Simulation summary

At the r2SCAN+rVV10 level, Ti2SnO6 (P-31m) shows a crystal density of 5.36 g/cm^3, an energy above the lowest-energy combination of other phases of 39 meV/atom and a cohesive energy of 6.24 eV atom⁻¹.
At the DFT-r2SCAN level, Hf3O3N2 (No. 63) shows a crystal density of 9.12 g/cm^3, an energy above the lowest-energy combination of other phases of 25 meV/atom and a cohesive energy of 7.65 eV atom⁻¹.
According to DFT-r2SCAN, AuPdPr (No. 12) has a crystal density of 11.03 g/cm^3, an energy above the lowest-energy combination of other phases of 19 meV/atom and a DOS at E_F of 0.53 per eV per atom.
According to r2SCAN+rVV10, AlY3C (No. 221) has a crystal density of 4.38 g/cm^3, an energy above the lowest-energy combination of other phases of -92 meV/atom, a cohesive energy of 5.44 eV atom⁻¹ and a DOS at E_F of 0.09 per eV per atom.
At the r2SCAN+U level, CuFe2V3O12 (P-1) shows a crystal density of 3.73 g/cm^3 and an energy above the lowest-energy combination of other phases of 31 meV/atom.
At the DFT-r2SCAN level, Au3Hf (No. 59) shows a crystal density of 17.84 g/cm^3, an energy above the lowest-energy combination of other phases of -12 meV/atom, a cohesive energy of 4.66 eV atom⁻¹ and a DOS at E_F of 0.41 per eV per atom.
At the DFT-r2SCAN level, GaLuO3 (No. 185) shows a crystal density of 8.17 g/cm^3, an energy above the lowest-energy combination of other phases of 14 meV/atom and a cohesive energy of 6.08 eV atom⁻¹. When GaLuO3 (phase not stated) is measured, the density is 8.8 g/cm³.
According to r2SCAN+rVV10, ZnMg2As2 (No. 156) has a crystal density of 4.42 g/cm^3, an energy above the lowest-energy combination of other phases of 5 meV/atom and a cohesive energy of 2.89 eV atom⁻¹.
According to r2SCAN+rVV10, Al5Sb3Te3 (Cm) has a crystal density of 4.41 g/cm^3, an energy above the lowest-energy combination of other phases of 17 meV/atom and a cohesive energy of 3.50 eV atom⁻¹.
At the r2SCAN+rVV10 level, GeNbSe6 (No. 12) shows a crystal density of 5.72 g/cm^3, an energy above the lowest-energy combination of other phases of 112 meV/atom, a cohesive energy of 3.78 eV atom⁻¹ and a DOS at E_F of 0.19 per eV per atom.
According to DFT-r2SCAN, Cu2InAlTe4 (I-4) has a crystal density of 5.61 g/cm^3, an energy above the lowest-energy combination of other phases of 2 meV/atom and a cohesive energy of 3.25 eV atom⁻¹.
According to DFT-r2SCAN, RhPS (No. 198) has a crystal density of 6.07 g/cm^3, an energy above the lowest-energy combination of other phases of 17 meV/atom and a cohesive energy of 4.78 eV atom⁻¹. Experimentally, RhPS (pyrite type) has a density of 6.14 g/cm³ (298 K, X-ray density).
According to r2SCAN+rVV10, In2CuAgS4 (No. 82) has a crystal density of 4.88 g/cm^3, an energy above the lowest-energy combination of other phases of 5 meV/atom and a cohesive energy of 3.70 eV atom⁻¹.
At the DFT-r2SCAN level, BaPd2Sb2 (P4/nmm) shows a crystal density of 8.03 g/cm^3, an energy above the lowest-energy combination of other phases of -32 meV/atom, a cohesive energy of 3.93 eV atom⁻¹ and a DOS at E_F of 0.51 per eV per atom.
According to DFT-r2SCAN, TiGe (No. 62) has a crystal density of 6.28 g/cm^3, an energy above the lowest-energy combination of other phases of 35 meV/atom, a cohesive energy of 4.91 eV atom⁻¹ and a DOS at E_F of 0.22 per eV per atom. Measurements on TiGe (orthorhombic, Pmm2) find a density of 5.86 g/cm³.
According to DFT-r2SCAN, Zn2CuGd (No. 63) has a crystal density of 8.35 g/cm^3, an energy above the lowest-energy combination of other phases of 15 meV/atom, a cohesive energy of 3.04 eV atom⁻¹ and a DOS at E_F of 0.49 per eV per atom.
At the DFT-r2SCAN level, In4CuPt (No. 123) shows a crystal density of 9.29 g/cm^3, an energy above the lowest-energy combination of other phases of 0 meV/atom, a cohesive energy of 3.54 eV atom⁻¹ and a DOS at E_F of 0.34 per eV per atom.
At the r2SCAN+rVV10 level, Pd15MoLa16Sb32 (No. 121) shows a crystal density of 7.91 g/cm^3, an energy above the lowest-energy combination of other phases of 17 meV/atom, a cohesive energy of 4.56 eV atom⁻¹ and a DOS at E_F of 0.57 per eV per atom.
According to DFT-r2SCAN, Sn4Sr4O11 (No. 1) has a crystal density of 6.17 g/cm^3, an energy above the lowest-energy combination of other phases of 75 meV/atom and a cohesive energy of 5.05 eV atom⁻¹.
According to DFT-r2SCAN, LiAlSiO4 (I-4) has a crystal density of 2.60 g/cm^3 and a cohesive energy of 6.02 eV atom⁻¹. In the lab, LiAlSiO4 (low eucryptite) shows a density of 2.63 g/cm³.
At the HSE06+D3 level, DyKTe2 (No. 166) shows a crystal density of 5.73 g/cm^3 and an energy above the lowest-energy combination of other phases of -129 meV/atom.
At the DFT-r2SCAN level, MgPt (P213) shows a crystal density of 11.36 g/cm^3, a cohesive energy of 4.45 eV atom⁻¹ and a DOS at E_F of 0.383 per eV per atom.
According to r2SCAN+rVV10, CsTe4Se2 (P1) has a crystal density of 5.07 g/cm^3, an energy above the lowest-energy combination of other phases of 56 meV/atom and a cohesive energy of 2.65 eV atom⁻¹.
According to DFT-r2SCAN, GaZn2Ba3 (No. 15) has a crystal density of 4.92 g/cm^3, an energy above the lowest-energy combination of other phases of 4 meV/atom, a cohesive energy of 2.27 eV atom⁻¹ and a DOS at E_F of 0.66 per eV per atom.